Calculated properties

phonons alone in r2SCAN, at 300 K run on antiperovskite Ti3InC (Pm-3m) finished: electron λ_mfp (300 K, r2SCAN) = 4.0 nm